Calculated properties

Formula; Space group; Theory; Result; expt.
Co1 Sb1 Se1; Pbca, No. 61; r2SCAN+rVV10; "volumetric mass density 7.95 g/cm^3; E_compound − E_competing phases 5 meV/atom; cohesive energy 3.82 eV atom⁻¹"; Co1 Sb1 Se1 (marcasite type, Pnnm): density 7.68 g/cm³ (298 K, X-ray density)
Au2 Cd2 O7; Fd-3m, No. 227; r²SCAN; "volumetric mass density 9.06 g/cm^3; E_compound − E_competing phases 141 meV/atom; cohesive energy 3.09 eV atom⁻¹"; -
Ga2 Zn1 Zr1; P4_2/mmc, No. 131; r²SCAN; "volumetric mass density 7.45 g/cm^3; E_compound − E_competing phases -12 meV/atom; cohesive energy 3.74 eV atom⁻¹; DOS at the Fermi level 0.23 per eV per atom"; -
Co2 Ni1 Pt3; P-3m1, No. 164; r²SCAN; "volumetric mass density 15.78 g/cm^3; E_compound − E_competing phases 52 meV/atom; cohesive energy 5.28 eV atom⁻¹; DOS at the Fermi level 0.86 per eV per atom"; -
K3TaTe4; Pnma; r2SCAN+rVV10; "volumetric mass density 4.35 g/cm^3; E_compound − E_competing phases -64 meV/atom; cohesive energy 3.58 eV atom⁻¹"; -
Al1 Cu2; Cmcm, No. 63; r²SCAN; "volumetric mass density 6.94 g/cm^3; E_compound − E_competing phases 8 meV/atom; cohesive energy 4.02 eV atom⁻¹; DOS at the Fermi level 0.27 per eV per atom"; -
Cs1 Nb1 Te2; P6_3/mmc, No. 194; r²SCAN; "volumetric mass density 6.40 g/cm^3; E_compound − E_competing phases 158 meV/atom; cohesive energy 3.66 eV atom⁻¹"; -
Cu3 S3 Sc1; P-31m, No. 162; r²SCAN; "volumetric mass density 4.87 g/cm^3; E_compound − E_competing phases 13 meV/atom; cohesive energy 4.44 eV atom⁻¹"; -
CuAu-I ordered In0.5Ga0.5As; P-4m2, No. 115; r2SCAN+rVV10; "volumetric mass density 5.51 g/cm^3; E_compound − E_competing phases 23 meV/atom; cohesive energy 3.33 eV atom⁻¹"; -
Ac2 Ir2 O7; Fd-3m, No. 227; r²SCAN; "volumetric mass density 10.32 g/cm^3; E_compound − E_competing phases 93 meV/atom; cohesive energy 5.87 eV atom⁻¹; DOS at the Fermi level 0.38 per eV per atom"; -
P4 Si2 W1; R3m, No. 160; r²SCAN; "volumetric mass density 4.51 g/cm^3; E_compound − E_competing phases 8 meV/atom; cohesive energy 4.71 eV atom⁻¹"; -
Fe1 Pa1 Ru2; I4/mmm, No. 139; r²SCAN; "volumetric mass density 12.63 g/cm^3; E_compound − E_competing phases 156 meV/atom; cohesive energy 6.11 eV atom⁻¹; DOS at the Fermi level 0.56 per eV per atom"; -
Mg1 Mn6 Si6; P6/mmm, No. 191; r²SCAN; "volumetric mass density 5.11 g/cm^3; E_compound − E_competing phases 75 meV/atom; cohesive energy 4.03 eV atom⁻¹; DOS at the Fermi level 0.44 per eV per atom"; -
perovskite CsCaF3; -; r²SCAN; "volumetric mass density 4.15 g/cm^3; E_compound − E_competing phases -11 meV/atom; cohesive energy 4.82 eV atom⁻¹"; -
Ca1 Mg7 O8; Fmmm, No. 69; HSE; "volumetric mass density 3.55 g/cm^3; E_compound − E_competing phases 56 meV/atom"; -
Pb1 Pd5; P-3m1, No. 164; r²SCAN; "volumetric mass density 12.63 g/cm^3; E_compound − E_competing phases 12 meV/atom; cohesive energy 4.09 eV atom⁻¹; DOS at the Fermi level 0.76 per eV per atom"; -
cementite-type Pd3Si; -; GGA-PBEsol; "volumetric mass density 10.16 g/cm^3; E_compound − E_competing phases -40 meV/atom; DOS at the Fermi level 0.20 per eV per atom"; density 10.12 g/cm³ (cementite (D011), calculated from X-ray cell)
Co8 Ga3 Li3 Sn5 Ta8; R3m, No. 160; r²SCAN; "volumetric mass density 11.06 g/cm^3; E_compound − E_competing phases 74 meV/atom; cohesive energy 5.10 eV atom⁻¹"; -
Mo1 N2 Ti1; P6_3/mmc, No. 194; r²SCAN; "volumetric mass density 7.30 g/cm^3; E_compound − E_competing phases 113 meV/atom; cohesive energy 6.10 eV atom⁻¹; DOS at the Fermi level 0.46 per eV per atom"; -
HgF2·H2O; P4/nmm; r2SCAN+rVV10; "volumetric mass density 7.09 g/cm^3; cohesive energy 3.00 eV atom⁻¹"; -
As2 In2 Sr1; P6_3/mmc, No. 194; r2SCAN+rVV10; "volumetric mass density 5.52 g/cm^3; E_compound − E_competing phases -60 meV/atom; cohesive energy 3.47 eV atom⁻¹"; -
O7 Re2; P2_12_12_1, No. 19; r²SCAN; "volumetric mass density 6.08 g/cm^3; E_compound − E_competing phases -68 meV/atom; cohesive energy 5.53 eV atom⁻¹"; density 6.103 g/cm³ (298 K), cohesive energy 5.2299 eV per atom (rhombic, 0 K)
Pd1 Sn1 Ti2; I4/mmm, No. 139; r²SCAN; "volumetric mass density 7.72 g/cm^3; E_compound − E_competing phases 5 meV/atom; cohesive energy 4.70 eV atom⁻¹; DOS at the Fermi level 0.68 per eV per atom"; -
In3 Rh5; Cmmm, No. 65; r²SCAN; "volumetric mass density 11.26 g/cm^3; E_compound − E_competing phases 70 meV/atom; cohesive energy 4.62 eV atom⁻¹; DOS at the Fermi level 0.66 per eV per atom"; -
ordered Ta0.75Nb0.25MnCo2Sb2; C2, No. 5; r²SCAN; "volumetric mass density 9.30 g/cm^3; E_compound − E_competing phases -1 meV/atom; cohesive energy 4.50 eV atom⁻¹; DOS at the Fermi level 0.35 per eV per atom"; -
Bi3 N8 Sc9; P-3m1, No. 164; r²SCAN; "volumetric mass density 6.36 g/cm^3; E_compound − E_competing phases 67 meV/atom; cohesive energy 5.83 eV atom⁻¹; DOS at the Fermi level 0.19 per eV per atom"; -
ThTe2; P-3m1; r2SCAN+D4; "volumetric mass density 6.63 g/cm^3; E_compound − E_competing phases 56 meV/atom"; -
GaNb3O6; P6322; r²SCAN; "volumetric mass density 6.49 g/cm^3; cohesive energy 6.32 eV atom⁻¹"; -
Dy15 F11 H4 O15; Cm, No. 8; r²SCAN; "volumetric mass density 8.26 g/cm^3; E_compound − E_competing phases 18 meV/atom"; -
L12 ThRh3; -; r²SCAN; "volumetric mass density 13.00 g/cm^3; cohesive energy 6.30 eV atom⁻¹; DOS at the Fermi level 0.77 per eV per atom"; -
B1 O1 Ti3; Pnma, No. 62; r²SCAN; "volumetric mass density 4.92 g/cm^3; E_compound − E_competing phases -16 meV/atom; cohesive energy 6.18 eV atom⁻¹; DOS at the Fermi level 0.39 per eV per atom"; -
Cu2 S3 Si1; P4_2/mnm, No. 136; r²SCAN; "volumetric mass density 3.82 g/cm^3; E_compound − E_competing phases 35 meV/atom; cohesive energy 4.07 eV atom⁻¹"; Cu2 S3 Si1 (wurtzite, P63mc): density 3.81 g/cm³ (high-temperature modification)